Calculated properties

compound	system	functional	remark	optical effective mass (undoped host with as many electrons in rigid bands) [m_e]	unscreened plasma energy (undoped host with as many electrons in rigid bands) [eV]
chlorine-doped 2H-WSe2 (P63/mmc) at a doping concentration of 2.0×10²¹ cm⁻³ (6.25% of Se sites)	layered crystal in bulk form, neutral dopant superlattice, r2SCAN+rVV10 cell parameters of the undoped host, SOC excluded	TASK on r2SCAN+rVV10 geometries	the same calculation in HSE06 missed its lab check	0.641	2.08